Calculated properties

PBE0-D3(BJ) run on gas-phase reaction MoCl5(NiPr2) → MoCl5 + NiPr2 (remark: not checked against measurements) finished: bond dissociation enthalpy at 298 K = 100.9 kJ/mol, reaction entropy at 298 K and 1 bar = 208 J/(mol K)